r²SCAN predicts that TlCdO(PO<sub>4</sub>) (C2/c, No. 15) has a field gradient Vzz (Tl) of -49.4 ×10²¹ V/m², a field gradient's asymmetry (Tl) of 0.13, a field gradient Vzz (Cd) of -19.5 ×10²¹ V/m², a field gradient's asymmetry (Cd) of 0.62, a field gradient Vzz (P) of 1.04 ×10²¹ V/m² and a field gradient's asymmetry (P) of 0.17.

r²SCAN predicts that CaCdO2 (P4/mmm) has a mean electron effective mass of 0.22 m_e.

r²SCAN predicts that Co<sub>2</sub>Pd<sub>5</sub>Pt<sub>4</sub> (P2/m, No. 10) has a field gradient Vzz (Co) of 0.40 ×10²¹ V/m², a field gradient's asymmetry (Co) of 0.25, a quadrupole coupling size (Co) of 4.11 MHz and a highest NQR line (Co) of 0.875 MHz.

r²SCAN predicts that VMnIrAl (F-43m, No. 216) has an interband ε2 (0.5 eV) of 0.49, an interband ε2 (0.75 eV) of 0.75, an interband ε2 (1 eV) of 2.6, an interband ε2 (1.25 eV) of 10, an interband ε2 (1.5 eV) of 31 and an interband ε2 (2 eV) of 55.

r²SCAN predicts that Nb<sub>3</sub>FeB<sub>7</sub> (Cmcm, No. 63) has a mean Bader charge (Nb) of 1.43 e, a mean Bader charge (Fe) of 0.34 e and a mean Bader charge (B) of -0.66 e.

r²SCAN predicts that Ba<sub>4</sub>PtO<sub>6</sub> (R-3c, No. 167) has a bulk modulus of 86 GPa.

r²SCAN predicts that Cs<sub>2</sub>(H<sub>3</sub>PO<sub>4</sub>)(SeO<sub>4</sub>) (P2<sub>1</sub>/c, No. 14) has a field gradient Vzz (P) of -4.72 ×10²¹ V/m², a field gradient's asymmetry (P) of 0.18, a field gradient Vzz (Se) of -2.50 ×10²¹ V/m² and a field gradient's asymmetry (Se) of 0.46.

r²SCAN predicts that AgCO<sub>2</sub>N<sub>6</sub> (P2/c, No. 13) has a calculated least direct gap of 2.40 eV.

r2SCAN+rVV10 predicts that Ba<sub>2</sub>Ca<sub>2</sub>Rh (C2/m, No. 12) has a resistivity times mean free path along worst axis of 42.5 ×10⁻¹⁶ Ω m² and a spin polarisation of current of -4 %.

r²SCAN gives Ba<sub>4</sub>GeP (P4/mmm, No. 123) a site moments (Ba) of 0.05 μB and a site moments (Ge) of -0.05 μB.

r²SCAN gives Cu2HfIn (Fm-3m) an interband ε2 (3 eV) of 11 and an interband ε2 (5 eV) of 14.

r2SCAN+U gives NbVO<sub>4</sub> (C222<sub>1</sub>, No. 20) a net magnetic moment of 0.33 μB/atom.

r²SCAN gives YAu<sub>11</sub>In (C2/m, No. 12) a colour CIELAB (L*) of 85, a colour CIELAB (a*) of 0.00, a colour CIELAB (b*) of 15 and a colour CIELAB (C*) of 15.

r²SCAN gives Er<sub>3</sub>Cu<sub>3</sub>Sb<sub>4</sub> (I-43d, No. 220) a formation energy of -0.81 eV/atom.

r²SCAN predicts that Na3NO4 (Pbca) has a mean Bader charge (Na) of 0.88 e, a mean Bader charge (N) of 0.83 e and a mean Bader charge (O) of -0.87 e.

r2SCAN+rVV10 gives BaSrPd<sub>2</sub>As<sub>2</sub> (P-3m1, No. 164) a reflectance (450 nm) of 44 %, a reflectance (550 nm) of 33 %, a reflectance (633 nm) of 45 % and a reflectance (650 nm) of 47 %.

r²SCAN gives Al5C3N (P63/mmc) a bulk modulus of 180 GPa.

r²SCAN predicts that Sc<sub>3</sub>Ni<sub>7</sub>Ga<sub>2</sub> (R-3m, No. 166) has a mean Bader charge (Sc) of 1.57 e, a mean Bader charge (Ni) of -0.65 e and a mean Bader charge (Ga) of -0.07 e.

r2SCAN+U predicts that orthorhombic Ruddlesden–Popper La<sub>4</sub>Ni<sub>3</sub>O<sub>10</sub> (Cmce, No. 64) has a states at the Fermi level per eV per atom of its element (La 5d) of 0.006, a states at the Fermi level per eV per atom of its element (La 4f) of 0.005, a states at the Fermi level per eV per atom of its element (Ni 3d) of 0.19 and a states at the Fermi level per eV per atom of its element (O 2p) of 0.12.

r²SCAN predicts that Mg5Pd10Si16 (F-43m) has a mean Bader basin volume (Mg) of 6.4 Å³, a mean Bader basin volume (Pd) of 21.5 Å³ and a mean Bader basin volume (Si) of 15.6 Å³.

r2SCAN+rVV10 predicts that SrLaSbTe (R3m, No. 160) has a mean Bader basin volume (Sr) of 20.9 Å³, a mean Bader basin volume (La) of 24.4 Å³, a mean Bader basin volume (Sb) of 49.8 Å³ and a mean Bader basin volume (Te) of 49.6 Å³.

r²SCAN gives SrCa<sub>2</sub>Cu (Cmcm, No. 63) a mean Bader charge (Sr) of 1.03 e, a mean Bader charge (Ca) of 0.75 e and a mean Bader charge (Cu) of -2.53 e.

r²SCAN predicts that Ag<sub>6</sub>AuBi (P4/mmm, No. 123) has a states at the Fermi level of 0.27 per eV per atom.

r²SCAN gives Hf<sub>2</sub>AlSi<sub>3</sub> (Amm2, No. 38) a permittivity at 633 nm (ε1) of 9.3 and a permittivity at 633 nm (ε2) of 20.

r2SCAN+rVV10 predicts that Sb<sub>3</sub>Te (R-3m, No. 166) has a field gradient Vzz (Te) of 2.88 ×10²¹ V/m² and a field gradient's asymmetry (Te) of 0.00.

r²SCAN gives La12Fe6Sn (Im-3) a formation energy of 0.04 eV/atom.

r²SCAN gives Ba<sub>2</sub>PbF<sub>8</sub> (Cm, No. 8) a bulk over shear modulus of 2.06, a longitudinal sound speed of 3.57 km/s, a transverse sound speed of 1.94 km/s, a mean sound speed of 2.16 km/s, a Debye temperature of 258 K and a minimum lattice thermal conductivity of 0.66 W/(m K).

HSE06 predicts that MgTiAu<sub>6</sub> (C2/m, No. 12) has a sizes of the largest moments within atomic spheres (Ti) of 0.86 μB.

r²SCAN predicts that Ce<sub>2</sub>Fe<sub>17</sub>N<sub>3</sub> (R-3m, No. 166) has an electrons per atom (filled shells, Ce 5d) of 2.4, a band centre from the Fermi level (filled shells, Ce 5d) of -2.77 eV, an electrons per atom (filled shells, Ce 4f) of 1.1, a band centre from the Fermi level (filled shells, Ce 4f) of -0.72 eV, an electrons per atom (filled shells, Fe 3d) of 6.7 and a band centre from the Fermi level (filled shells, Fe 3d) of -2.69 eV.

r²SCAN predicts that PdPt3S4 (P42/m) has an elastic constant (C11) of 229 GPa, an elastic constant (C12) of 117 GPa, an elastic constant (C13) of 113 GPa, an elastic constant (C33) of 256 GPa, an elastic constant (C44) of 41.0 GPa and an elastic constant (C66) of 56.7 GPa.

r2SCAN+rVV10 predicts that C<sub>6</sub>H<sub>8</sub>GdNO<sub>9</sub>S (P-1, No. 2) has a quadrupole coupling size (Gd) of 171 MHz, a highest NQR line (Gd) of 92.9 MHz, a field gradient Vzz (S) of -1.01 ×10²¹ V/m², a field gradient's asymmetry (S) of 0.04, a quadrupole coupling size (S) of 1.70 MHz and a highest NQR line (S) of 0.851 MHz.

r2SCAN+U predicts that Ga<sub>2</sub>V<sub>3</sub>O<sub>8</sub> (C2/c, No. 15) has an electron density of states mass of 4.3 m_e, an effective density of conduction states at 300 K of 2.2e+20 per cm³, a distance to the next conduction band of its spin of 0.03 eV, a distance to the conduction bottom of the other spin of 0.75 eV, a hole mass of 3.6 m_e and a hole density of states mass of 2.3 m_e.